Simulation summary

Task: estimate the DFT (PBEsol) result for C₈H₁₈N₂S₄ (space group No. 12).
Answer: theoretical E_gap 1.68 eV

Q: What does MACE-MPA-0 (machine-learned potential) give for Nb1 Pd1 (space group No. 123)?
A: The E_form is -0.31 eV atom⁻¹.